Q: What does LAK give for orthorhombic LuPtSi (Pnma) (r2SCAN cell and atomic positions, with c > a > b)?
A: The product ρλ of resistivity and mean free path (constant mean free path, along a) is 23.7 ×10⁻¹⁶ Ω m², the product ρλ of resistivity and mean free path (constant mean free path, along b) is 10.5 ×10⁻¹⁶ Ω m², the product ρλ of resistivity and mean free path (constant mean free path, along c) is 26.6 ×10⁻¹⁶ Ω m² and the product ρλ of resistivity and mean free path (constant mean free path, from the conductivity's mean over directions) is 17.2 ×10⁻¹⁶ Ω m².

Task: estimate the r²SCAN with spin–orbit coupling result for orthorhombic LaCuGe2 (Cmcm) (relaxed using the r2SCAN functional, c the shortest axis and b the longest).
Answer: product ρλ of resistivity and mean free path (constant mean free path, along a) 20.5 ×10⁻¹⁶ Ω m², product ρλ of resistivity and mean free path (constant mean free path, along b) 41.5 ×10⁻¹⁶ Ω m², product ρλ of resistivity and mean free path (constant mean free path, along c) 23.3 ×10⁻¹⁶ Ω m² and product ρλ of resistivity and mean free path (constant mean free path, from the conductivity's mean over directions) 25.9 ×10⁻¹⁶ Ω m²

Q: What does PBEsol give for cubic LaPd3S4 (Pm-3n) (after r2SCAN structural relaxation)?
A: The product ρλ of resistivity and mean free path (constant mean free path) is 28.5 ×10⁻¹⁶ Ω m².

Q: What does HSE06 give for CsCl-type HfRu (after r2SCAN structural relaxation)?
A: The product ρλ of resistivity and mean free path (constant mean free path) is 27.0 ×10⁻¹⁶ Ω m².

Task: estimate the LAK result for monoclinic NiBi2 (C2/m) (r²SCAN geometry, b < c < a setting).
Answer: product ρλ of resistivity and mean free path (constant mean free path, from the conductivity's mean over directions) 17.9 ×10⁻¹⁶ Ω m²

Q: What does PBEsol give for hexagonal Lu3Ni8Al (P6_3/mmc) (after r2SCAN structural relaxation)?
A: The product ρλ of resistivity and mean free path (constant mean free path, along a) is 26.5 ×10⁻¹⁶ Ω m², the product ρλ of resistivity and mean free path (constant mean free path, along c) is 13.1 ×10⁻¹⁶ Ω m² and the product ρλ of resistivity and mean free path (constant mean free path, from the conductivity's mean over directions) is 19.8 ×10⁻¹⁶ Ω m².

Q: What does r²SCAN with spin–orbit coupling give for antiperovskite Y3SnC (after r2SCAN structural relaxation)?
A: The product ρλ of resistivity and mean free path (constant mean free path) is 22.5 ×10⁻¹⁶ Ω m².

Task: estimate the RPBE result for Heusler Ni2HfAl (Fm-3m) (remark: not checked against measurements).
Answer: product ρλ of resistivity and mean free path (constant mean free path) 9.67 ×10⁻¹⁶ Ω m²

Task: estimate the LAK result for CaMgPb (Pnma) (r2SCAN structure, axes b < a < c) (remark: its Fermi surface is small, so slight doping could change this greatly).
Answer: product ρλ of resistivity and mean free path (constant mean free path, along a) 212 ×10⁻¹⁶ Ω m², product ρλ of resistivity and mean free path (constant mean free path, along b) 159 ×10⁻¹⁶ Ω m², product ρλ of resistivity and mean free path (constant mean free path, along c) 137 ×10⁻¹⁶ Ω m² and product ρλ of resistivity and mean free path (constant mean free path, from the conductivity's mean over directions) 164 ×10⁻¹⁶ Ω m²

Q: What does r²SCAN with spin–orbit coupling give for orthorhombic CaAuGa (Pnma) (r2SCAN cell and atomic positions, with c > a > b)?
A: The product ρλ of resistivity and mean free path (constant mean free path, along a) is 30.2 ×10⁻¹⁶ Ω m², the product ρλ of resistivity and mean free path (constant mean free path, along b) is 16.4 ×10⁻¹⁶ Ω m², the product ρλ of resistivity and mean free path (constant mean free path, along c) is 18.5 ×10⁻¹⁶ Ω m² and the product ρλ of resistivity and mean free path (constant mean free path, from the conductivity's mean over directions) is 20.3 ×10⁻¹⁶ Ω m².

Task: estimate the PBEsol result for orthorhombic YNiGa4 (Cmcm) (r²SCAN geometry, a < c < b setting).
Answer: product ρλ of resistivity and mean free path (constant mean free path, along a) 13.2 ×10⁻¹⁶ Ω m², product ρλ of resistivity and mean free path (constant mean free path, along b) 24.2 ×10⁻¹⁶ Ω m², product ρλ of resistivity and mean free path (constant mean free path, along c) 14.1 ×10⁻¹⁶ Ω m² and product ρλ of resistivity and mean free path (constant mean free path, from the conductivity's mean over directions) 15.9 ×10⁻¹⁶ Ω m²

Task: estimate the RPBE result for beta′-AgZn (Pm-3m) (remark: not checked against measurements).
Answer: product ρλ of resistivity and mean free path (constant mean free path) 8.48 ×10⁻¹⁶ Ω m²

Q: What does LAK give for ZrNiSb (Pnma) (r2SCAN structure, axes b < a < c)?
A: The product ρλ of resistivity and mean free path (constant mean free path, along a) is 15.2 ×10⁻¹⁶ Ω m², the product ρλ of resistivity and mean free path (constant mean free path, along b) is 24.2 ×10⁻¹⁶ Ω m², the product ρλ of resistivity and mean free path (constant mean free path, along c) is 29.6 ×10⁻¹⁶ Ω m² and the product ρλ of resistivity and mean free path (constant mean free path, from the conductivity's mean over directions) is 21.3 ×10⁻¹⁶ Ω m².

Task: estimate the LAK result for face-centered cubic K (after r2SCAN structural relaxation).
Answer: product ρλ of resistivity and mean free path (constant mean free path) 23.0 ×10⁻¹⁶ Ω m²

Task: estimate the r2SCAN result for β-ZrSi (remark: not checked against measurements).
Answer: product ρλ of resistivity and mean free path (constant mean free path, along a) 26.0 ×10⁻¹⁶ Ω m², product ρλ of resistivity and mean free path (constant mean free path, along b) 23.6 ×10⁻¹⁶ Ω m², product ρλ of resistivity and mean free path (constant mean free path, along c) 20.8 ×10⁻¹⁶ Ω m² and product ρλ of resistivity and mean free path (constant mean free path, averaged over directions) 23.3 ×10⁻¹⁶ Ω m²

Q: What does RPBE give for AgAuZn2 (Fm-3m) (remark: not checked against measurements)?
A: The product ρλ of resistivity and mean free path (constant mean free path) is 8.85 ×10⁻¹⁶ Ω m².

Task: estimate the r2SCAN result for orthorhombic YPdAl (r2SCAN cell and atomic positions, with c > a > b).
Answer: product ρλ of resistivity and mean free path (constant mean free path, along a) 18.2 ×10⁻¹⁶ Ω m², product ρλ of resistivity and mean free path (constant mean free path, along b) 16.7 ×10⁻¹⁶ Ω m², product ρλ of resistivity and mean free path (constant mean free path, along c) 25.5 ×10⁻¹⁶ Ω m² and product ρλ of resistivity and mean free path (constant mean free path, from the conductivity's mean over directions) 19.5 ×10⁻¹⁶ Ω m²

Task: estimate the HSE06 result for hexagonal LuAuIn (P-62m) (after r2SCAN structural relaxation).
Answer: product ρλ of resistivity and mean free path (constant mean free path, along a) 67.4 ×10⁻¹⁶ Ω m², product ρλ of resistivity and mean free path (constant mean free path, along c) 10.7 ×10⁻¹⁶ Ω m² and product ρλ of resistivity and mean free path (constant mean free path, from the conductivity's mean over directions) 24.4 ×10⁻¹⁶ Ω m²

Task: estimate the r²SCAN with spin–orbit coupling result for TiNiSi-type LaPtSn (Pnma) (r2SCAN cell and atomic positions, with c > a > b).
Answer: product ρλ of resistivity and mean free path (constant mean free path, along a) 34.5 ×10⁻¹⁶ Ω m², product ρλ of resistivity and mean free path (constant mean free path, along b) 13.2 ×10⁻¹⁶ Ω m², product ρλ of resistivity and mean free path (constant mean free path, along c) 33.9 ×10⁻¹⁶ Ω m² and product ρλ of resistivity and mean free path (constant mean free path, from the conductivity's mean over directions) 22.4 ×10⁻¹⁶ Ω m²

Q: What does r²SCAN with spin–orbit coupling give for cubic La4CoCd (F-43m) (after r2SCAN structural relaxation)?
A: The product ρλ of resistivity and mean free path (constant mean free path) is 46.5 ×10⁻¹⁶ Ω m².

Task: estimate the r2SCAN result for Y2Ir3Ge5 (Ibam) (r2SCAN structure, axes c < a < b).
Answer: product ρλ of resistivity and mean free path (constant mean free path, along a) 32.9 ×10⁻¹⁶ Ω m², product ρλ of resistivity and mean free path (constant mean free path, along b) 28.1 ×10⁻¹⁶ Ω m², product ρλ of resistivity and mean free path (constant mean free path, along c) 30.1 ×10⁻¹⁶ Ω m² and product ρλ of resistivity and mean free path (constant mean free path, from the conductivity's mean over directions) 30.3 ×10⁻¹⁶ Ω m²

Task: estimate the r2SCAN result for hexagonal LuPdAl (P-62m) (remark: not checked against measurements; the lattice has imaginary phonons at 295 K in one or more functionals).
Answer: product ρλ of resistivity and mean free path (constant mean free path, along a) 17.7 ×10⁻¹⁶ Ω m², product ρλ of resistivity and mean free path (constant mean free path, along c) 7.73 ×10⁻¹⁶ Ω m² and product ρλ of resistivity and mean free path (constant mean free path, averaged over directions) 12.4 ×10⁻¹⁶ Ω m²

Task: estimate the HSE06 result for Hf2CuGe4 (Cmcm) (r2SCAN structure, axes c < a < b).
Answer: product ρλ of resistivity and mean free path (constant mean free path, along a) 16.4 ×10⁻¹⁶ Ω m², product ρλ of resistivity and mean free path (constant mean free path, along b) 47.4 ×10⁻¹⁶ Ω m², product ρλ of resistivity and mean free path (constant mean free path, along c) 19.1 ×10⁻¹⁶ Ω m² and product ρλ of resistivity and mean free path (constant mean free path, from the conductivity's mean over directions) 22.3 ×10⁻¹⁶ Ω m²

Q: What does r2SCAN give for hexagonal MgRh6As4 (P-6m2) (after r2SCAN structural relaxation)?
A: The product ρλ of resistivity and mean free path (constant mean free path, along a) is 22.7 ×10⁻¹⁶ Ω m², the product ρλ of resistivity and mean free path (constant mean free path, along c) is 21.5 ×10⁻¹⁶ Ω m² and the product ρλ of resistivity and mean free path (constant mean free path, from the conductivity's mean over directions) is 22.3 ×10⁻¹⁶ Ω m².

Task: estimate the HSE06 result for Lu2Ni3Si5 (Ibam) (r2SCAN structure, axes c < a < b).
Answer: product ρλ of resistivity and mean free path (constant mean free path, along a) 32.8 ×10⁻¹⁶ Ω m², product ρλ of resistivity and mean free path (constant mean free path, along b) 22.0 ×10⁻¹⁶ Ω m², product ρλ of resistivity and mean free path (constant mean free path, along c) 18.3 ×10⁻¹⁶ Ω m² and product ρλ of resistivity and mean free path (constant mean free path, from the conductivity's mean over directions) 23.0 ×10⁻¹⁶ Ω m²

Q: What does r²SCAN with spin–orbit coupling give for tetragonal BaNi2As2 (after r2SCAN structural relaxation)?
A: The product ρλ of resistivity and mean free path (constant mean free path, along a) is 8.99 ×10⁻¹⁶ Ω m², the product ρλ of resistivity and mean free path (constant mean free path, along c) is 30.1 ×10⁻¹⁶ Ω m² and the product ρλ of resistivity and mean free path (constant mean free path, from the conductivity's mean over directions) is 11.7 ×10⁻¹⁶ Ω m².

Q: What does PBEsol give for Heusler LiNi2Sn (after r2SCAN structural relaxation) (remark: the lattice has imaginary phonons at 295 K in one or more functionals)?
A: The product ρλ of resistivity and mean free path (constant mean free path) is 7.29 ×10⁻¹⁶ Ω m².

Task: estimate the LAK result for monoclinic RhZn13 (C2/m) (crystal structure from r²SCAN, lattice constants ordered c < b < a).
Answer: product ρλ of resistivity and mean free path (constant mean free path, from the conductivity's mean over directions) 16.2 ×10⁻¹⁶ Ω m²

Q: What does r2SCAN give for monoclinic TaPt3 (P2_1/m) (structure optimized with r2SCAN, axes chosen so that c > b > a)?
A: The product ρλ of resistivity and mean free path (constant mean free path, from the conductivity's mean over directions) is 27.9 ×10⁻¹⁶ Ω m².

Q: What does r2SCAN give for LaRu4P12 (Im-3) (r2SCAN structure)?
A: The product ρλ of resistivity and mean free path (constant mean free path) is 50.6 ×10⁻¹⁶ Ω m².

Q: What does TASK give for orthorhombic Ru2Si (Pnma) (remark: not checked against measurements)?
A: The product ρλ of resistivity and mean free path (constant mean free path, along a) is 15.9 ×10⁻¹⁶ Ω m², the product ρλ of resistivity and mean free path (constant mean free path, along b) is 9.15 ×10⁻¹⁶ Ω m², the product ρλ of resistivity and mean free path (constant mean free path, along c) is 13.9 ×10⁻¹⁶ Ω m² and the product ρλ of resistivity and mean free path (constant mean free path, averaged over directions) is 12.3 ×10⁻¹⁶ Ω m².

Task: estimate the r²SCAN with spin–orbit coupling result for Zr5CdPb3 (P63/mcm) (r2SCAN structure).
Answer: product ρλ of resistivity and mean free path (constant mean free path, along a) 50.0 ×10⁻¹⁶ Ω m², product ρλ of resistivity and mean free path (constant mean free path, along c) 11.9 ×10⁻¹⁶ Ω m² and product ρλ of resistivity and mean free path (constant mean free path, from the conductivity's mean over directions) 24.2 ×10⁻¹⁶ Ω m²